DFT results

Rb2AgRhI6 (Fm-3m) by r²SCAN+rVV10 => net magnetic moment μ 0.00 Bohr magnetons per atom
Li2MgS4Si (#82) by r²SCAN => volume per atom 20.3 Å^3/atom
tellurium trioxide (TeO3) (#167), temperature: 300, bands: hse06, carriers: holes, doping: 19 by strained cells' levels (r²SCAN, without spin-orbit coupling) => hole deformation potential 1.2 eV
Cs2PdSe2 (Immm) by r²SCAN => electronic contribution to the dielectric constant from r2SCAN 5.88
AsNiPTb2 (#194) by PBEsol, quasi-harmonic to first order => linear thermal expansivity α averaged from 300 K to 1000 K using the PBEsol functional 9.5 ×10⁻⁶ K⁻¹, αL (directional mean, 300 K, PBEsol) 9.0 ×10⁻⁶ K⁻¹, mode-averaged Grüneisen parameter at 300 K calculated with the PBEsol functional 1.47, PBEsol thermal pressure coefficient at 300 K 2.98 MPa/K
BrCs3O (#194) by an independent-particle absorption spectrum (r²SCAN+rVV10, shifted to HSE06's gap) => birefringence at 589 nm 0.024, refractive index n (λ = 589 nm) 1.86, theoretical absorption onset relative to the band gap 0.22 eV
Br6CaSn2 (#162) by r²SCAN => electronic contribution to the dielectric constant from r2SCAN 4.45
H2InLu2 (#139) by r²SCAN => ρ(300 K) for 8 nm × 8 nm wire from r2SCAN 27.2 uOhm cm
B2Li3O6Sc (#14) by r²SCAN, of the electrons alone, at long wavelengths => refractive index 1.715, birefringence magnitude 0.069
CsF6NaZr (#216) by r²SCAN => ΔEf -3.64 eV atom⁻¹
MnRbSe2 (#119) by r²SCAN => ΔEf -0.98 eV atom⁻¹
F6PbTh (#187) by r²SCAN+rVV10 => theoretical bandgap energy 4.36 eV